DFT results

When Tl2CdCoF6 [P2/m] is calculated with r²SCAN+U shifted to the HSE06 gap, the long-wavelength index of refraction is 1.80, the clamped-ion dielectric permittivity ε(∞) is 3.22, the index of refraction n for 589 nm light is 1.83, the long-wavelength birefringence is 0.003, the double refraction for 589 nm light is 0.003 and the Abbe no. is 33.
We ran r²SCAN+rVV10 shifted to the HSE06 gap on Ba<sub>5</sub>RhBr<sub>5</sub> [C2/m] and found that its long-wavelength index of refraction is 2.83, its clamped-ion dielectric permittivity ε(∞) is 7.99, its index of refraction n for 589 nm light is 2.26, its long-wavelength birefringence is 0.408, its double refraction for 589 nm light is 0.504 and its direct absorption onset at α = 1 μm⁻¹ is 0.66 eV.
We ran r²SCAN+U shifted to the HSE06 gap on Mg<sub>2</sub>MnNbO<sub>6</sub> [P1] and found that its long-wavelength index of refraction is 2.11, its clamped-ion dielectric permittivity ε(∞) is 4.43, its index of refraction n for 589 nm light is 2.18, its long-wavelength birefringence is 0.141, its double refraction for 589 nm light is 0.170 and its Abbe no. is 16.
When C<sub>2</sub>H<sub>5</sub>ClN<sub>6</sub>PbS [P2<sub>1</sub>/c] is calculated with r²SCAN+rVV10 shifted to the HSE06 gap, the long-wavelength index of refraction is 1.97, the clamped-ion dielectric permittivity ε(∞) is 3.88, the index of refraction n for 589 nm light is 2.03, the long-wavelength birefringence is 0.112, the double refraction for 589 nm light is 0.111 and the Abbe no. is 21.
When Li<sub>2</sub>MnSnCl<sub>8</sub> [P2/m] is calculated with r²SCAN+U+rVV10 shifted to the HSE06 gap, the long-wavelength index of refraction is 1.84, the clamped-ion dielectric permittivity ε(∞) is 3.37, the index of refraction n for 589 nm light is 1.88, the long-wavelength birefringence is 0.037, the double refraction for 589 nm light is 0.040 and the direct absorption onset at α = 1 μm⁻¹ is 3.56 eV.
When CeZr<sub>2</sub>F<sub>11</sub> [Ibam] is calculated with r²SCAN+U shifted to the HSE06 gap, the long-wavelength index of refraction is 1.49, the clamped-ion dielectric permittivity ε(∞) is 2.22, the index of refraction n for 589 nm light is 1.50, the long-wavelength birefringence is 0.012, the double refraction for 589 nm light is 0.013 and the Abbe no. is 82.
We ran r²SCAN+U shifted to the HSE06 gap on Ca<sub>2</sub>NbWO<sub>6</sub> [P2<sub>1</sub>/c] and found that its long-wavelength index of refraction is 2.59, its clamped-ion dielectric permittivity ε(∞) is 6.69, its index of refraction n for 589 nm light is 1.89, its long-wavelength birefringence is 0.052, its double refraction for 589 nm light is 0.134 and its direct absorption onset at α = 1 μm⁻¹ is 1.60 eV.
We ran r²SCAN shifted to the HSE06 gap on NaEuGeO<sub>4</sub> [Pnma] and found that its long-wavelength index of refraction is 1.72, its clamped-ion dielectric permittivity ε(∞) is 2.97, its index of refraction n for 589 nm light is 1.76, its long-wavelength birefringence is 0.045, its double refraction for 589 nm light is 0.053 and its Abbe no. is 28.
When KAs2F7 [P21/c] is calculated with r²SCAN+rVV10 shifted to the HSE06 gap, the long-wavelength index of refraction is 1.55, the clamped-ion dielectric permittivity ε(∞) is 2.41, the index of refraction n for 589 nm light is 1.57, the long-wavelength birefringence is 0.022, the double refraction for 589 nm light is 0.024 and the Abbe no. is 49.
We ran r²SCAN shifted to the HSE06 gap on HfFeH<sub>3</sub> [Cmcm] and found that its long-wavelength index of refraction is 4.23, its clamped-ion dielectric permittivity ε(∞) is 17.9, its index of refraction n for 589 nm light is 4.12, its long-wavelength birefringence is 0.523, its double refraction for 589 nm light is 0.713 and its direct absorption onset at α = 1 μm⁻¹ is 1.31 eV.
When CuSe2O5 [P21/c] is calculated with r²SCAN shifted to the HSE06 gap, the long-wavelength index of refraction is 1.90, the clamped-ion dielectric permittivity ε(∞) is 3.63, the index of refraction n for 589 nm light is 1.95, the long-wavelength birefringence is 0.080, the double refraction for 589 nm light is 0.087 and the Abbe no. is 30.
We ran r²SCAN+rVV10 shifted to the HSE06 gap on K4CdP2 [R-3m] and found that its long-wavelength index of refraction is 2.26, its clamped-ion dielectric permittivity ε(∞) is 5.10, its index of refraction n for 589 nm light is 2.72, its long-wavelength birefringence is 0.568, its double refraction for 589 nm light is 0.981 and its direct absorption onset at α = 1 μm⁻¹ is 2.22 eV.
We ran r²SCAN shifted to the HSE06 gap on Hf15SiO32 [P1] and found that its long-wavelength index of refraction is 2.06, its clamped-ion dielectric permittivity ε(∞) is 4.24, its index of refraction n for 589 nm light is 2.09, its long-wavelength birefringence is 0.057, its double refraction for 589 nm light is 0.060 and its Abbe no. is 51.
We ran r²SCAN shifted to the HSE06 gap on BaZn(SO<sub>4</sub>)<sub>2</sub> [P-3] and found that its long-wavelength index of refraction is 1.65, its clamped-ion dielectric permittivity ε(∞) is 2.73, its index of refraction n for 589 nm light is 1.66, its long-wavelength birefringence is 0.002, its double refraction for 589 nm light is 0.002 and its Abbe no. is 79.
When MgHfN<sub>2</sub> [Pnma] is calculated with r²SCAN shifted to the HSE06 gap, the long-wavelength index of refraction is 2.37, the clamped-ion dielectric permittivity ε(∞) is 5.60, the index of refraction n for 589 nm light is 2.47, the long-wavelength birefringence is 0.104, the double refraction for 589 nm light is 0.146 and the direct absorption onset at α = 1 μm⁻¹ is 3.18 eV.
We ran r²SCAN shifted to the HSE06 gap on KBiMo<sub>2</sub>O<sub>8</sub> [P-3m1] and found that its long-wavelength index of refraction is 1.92, its clamped-ion dielectric permittivity ε(∞) is 3.69, its index of refraction n for 589 nm light is 1.98, its long-wavelength birefringence is 0.017, its double refraction for 589 nm light is 0.008 and its Abbe no. is 22.
We ran r²SCAN shifted to the HSE06 gap on Y<sub>2</sub>Zr<sub>2</sub>O<sub>7</sub> (yttrium zirconate) [P2<sub>1</sub>] and found that its long-wavelength index of refraction is 2.01, its clamped-ion dielectric permittivity ε(∞) is 4.02, its index of refraction n for 589 nm light is 2.04, its long-wavelength birefringence is 0.053, its double refraction for 589 nm light is 0.057 and its Abbe no. is 42.
We ran r²SCAN shifted to the HSE06 gap on InCr<sub>3</sub>Se<sub>3</sub> [P6<sub>3</sub>/m] and found that its long-wavelength index of refraction is 3.28, its clamped-ion dielectric permittivity ε(∞) is 10.8, its index of refraction n for 589 nm light is 3.68, its long-wavelength birefringence is 0.265, its double refraction for 589 nm light is 0.464 and its direct absorption onset at α = 1 μm⁻¹ is 1.39 eV.
When Sc<sub>3</sub>RhS<sub>6</sub> [R-3] is calculated with r²SCAN shifted to the HSE06 gap, the long-wavelength index of refraction is 3.17, the clamped-ion dielectric permittivity ε(∞) is 10.0, the index of refraction n for 589 nm light is 3.48, the long-wavelength birefringence is 0.156, the double refraction for 589 nm light is 1.245 and the direct absorption onset at α = 1 μm⁻¹ is 1.67 eV.
When Rb2PaI2Br4 [I4/mmm] is calculated with r²SCAN+rVV10 shifted to the HSE06 gap, the long-wavelength index of refraction is 1.78, the clamped-ion dielectric permittivity ε(∞) is 3.16, the index of refraction n for 589 nm light is 1.81, the long-wavelength birefringence is 0.030, the double refraction for 589 nm light is 0.035 and the Abbe no. is 34.
When C<sub>8</sub>HF<sub>7</sub>N<sub>2</sub> [P3<sub>2</sub>] is calculated with r²SCAN+rVV10 shifted to the HSE06 gap, the long-wavelength index of refraction is 1.69, the clamped-ion dielectric permittivity ε(∞) is 2.84, the index of refraction n for 589 nm light is 1.73, the long-wavelength birefringence is 0.168, the double refraction for 589 nm light is 0.191 and the Abbe no. is 19.
When Gd3RuO7 [Cmcm] is calculated with r²SCAN shifted to the HSE06 gap, the long-wavelength index of refraction is 2.33, the clamped-ion dielectric permittivity ε(∞) is 5.43, the index of refraction n for 589 nm light is 2.50, the long-wavelength birefringence is 0.036, the double refraction for 589 nm light is 0.066 and the direct absorption onset at α = 1 μm⁻¹ is 2.40 eV.
When KNa<sub>2</sub>NiO<sub>2</sub> [P2<sub>1</sub>/c] is calculated with r²SCAN shifted to the HSE06 gap, the long-wavelength index of refraction is 1.74, the clamped-ion dielectric permittivity ε(∞) is 3.03, the index of refraction n for 589 nm light is 1.79, the long-wavelength birefringence is 0.050, the double refraction for 589 nm light is 0.057 and the Abbe no. is 21.
When Li<sub>2</sub>AlB<sub>5</sub>O<sub>10</sub> [P2<sub>1</sub>/c] is calculated with r²SCAN shifted to the HSE06 gap, the long-wavelength index of refraction is 1.54, the clamped-ion dielectric permittivity ε(∞) is 2.37, the index of refraction n for 589 nm light is 1.55, the long-wavelength birefringence is 0.054, the double refraction for 589 nm light is 0.056 and the Abbe no. is 81.